DFT results

AlN(0001) with 3/4 ML NH$_2$ and 1/4 ML NH$_3$ on the top-layer Al atoms, reaction Mo(C6H6)2 → Mo(C6H6)* + C6H6, 1.00 nm² supercell by r2SCAN+rVV10 (remark: this method missed its lab check on barriers; a lower path may exist; a structure isn't fully relaxed; from a constrained structure, not a true saddle; the polar slab has an unscreened field) → apparent activation energy relative to the separated reactants 1.65 eV
oxygen vacancy near the a-Al$_2$O$_3$/a-InGaZn$_4$O$_7$ interface, interface 2, depth 1.4 Å into a-InGaZn$_4$O$_7$, CN(In) = 2, CN(Zn) = 2 by HSE06 (remark: one site in one model; this method missed its lab check) → isotropic HFCC (67Zn) of the atom with the largest spin population, charge state +1 262.6 MHz
unsupported ultrathin film of rutile-phase SnO$_2$ (P42/mnm) consisting of 6 cation planes parallel to (100), 2×1 cell, with 1 × (O replaced by 2 Cl) on each face per 30 Å² cell by r2SCAN+rVV10 (remark: not checked against measurements) → cation interlayer relaxation Δd_1,2 vs. bulk (counted from the surface inward, top and bottom averaged) 0.7 %, cation interlayer relaxation Δd_2,3 vs. bulk (counted from the surface inward, top and bottom averaged) 0.4 %, cation interlayer relaxation Δd_3,4 vs. bulk (counted from the surface inward, top and bottom averaged) 0.2 %
the gas-phase reaction Hf(NMe2)3(OH) → Hf(NMe2)3 + OH by a collision-limit estimate on r2SCAN-D4//PBE0-D3(BJ) (remark: not checked against measurements) → upper limit of log10 k∞ (k∞ in s⁻¹) at 200 °C -42.4, upper limit of log10 k∞ (k∞ in s⁻¹) at 300 °C -32.1, upper limit of log10 k∞ (k∞ in s⁻¹) at 400 °C -24.8
Ni atom at an interstitial site inside a suspended 1T-PtSe$_2$ monolayer by HSE06 (remark: not checked against measurements) → binding energy of the free neutral atom to the sheet (positive if bound) 1.86 eV
Pca2_1 ZrO$_2$:(Gd,Ge) with 6.25% Gd and 3.12% Ge on the cation sublattice and 1.56% charge-compensating V_O on the O sublattice, fully relaxed Zr$_{29}$Gd$_2$GeO$_{63}$ supercell, one special quasi-random structure by r2SCAN+rVV10 (remark: not checked against measurements) → unit-cell parameter a 5.273 angstrom, lattice constant b 5.086 angstrom, unit-cell parameter c 5.113 angstrom
Mn impurity at the Σ5 (310)[001] symmetric tilt grain boundary in face-centered cubic Cu, one impurity atom per 0.81 nm² by PBEsol (remark: the same calculation in r2SCAN missed its lab check) → segregation energy at the most stable site, relative to a substitutional site in bulk Cu (negative = favorable segregation) -0.39 eV
gaseous Ir(MeCp)(chd), name: (1,3-cyclohexadiene)(methylcyclopentadienyl)iridium by binary-encounter-Bethe (BEB) theory on Hartree-Fock orbitals with an ωB97M-V threshold (remark: not checked against measurements; Hartree-Fock's electronic state may differ from DFT's) → total EI cross section (8 eV) 0.229 Å², total EI cross section (10 eV) 1.13 Å², total EI cross section (12 eV) 2.85 Å², total EI cross section (15 eV) 6.19 Å², total EI cross section (20 eV) 13.1 Å², total EI cross section (30 eV) 23.3 Å²